TiCoNiSi₆ (space group P3m1), Cu_Co, sublattice concentration 1/4
functional: r²SCAN
substitution energy: 1.97 eV

Cd₄SSeTe₂ (space group R3m), Ag_Cd (next to 3 Se and 1 Te), sublattice concentration 1/16
functional: r²SCAN
substitution energy: 1.68 eV

strontium digallide (SrGa₂) (space group P6/mmm), La_Sr, sublattice concentration 1/8
functional: vdW-DF-C09
remark: doubtful: it includes the strain energy of another functional's geometry
substitution energy: -0.17 eV

ordered Sn₀.₁₂₅Ge₀.₈₇₅ (space group R3m), Ga_Ge (site 6 of 7), sublattice concentration 1/28
functional: GGA-PBEsol
substitution energy: -0.05 eV

ordered ZnS₀.₅Se₀.₅ (space group Pmn2₁), Br_S, sublattice concentration 1/8
functional: PBE+D3(BJ)
remark: doubtful: it includes the strain energy of another functional's geometry
substitution energy: 1.83 eV

Pd2Si (space group Pnma), Au substituting for Pd (4-fold site), 1 in 16
functional: GGA-PBEsol
substitution energy: 1.34 eV

trichromium silicide (Cr₃Si) (space group Fm3̄m), Mo_Cr (next to 4 Cr and 4 Si), sublattice concentration 1/24
functional: PET-OMat-S (machine-learned potential)
substitution energy: 0.57 eV

ordered CdS₀.₆₂₅Se₀.₃₇₅ (space group P3m1), Br_S (site 3 of 5), sublattice concentration 1/15
functional: SevenNet-0+D3(BJ) (machine-learned potential)
substitution energy: -0.28 eV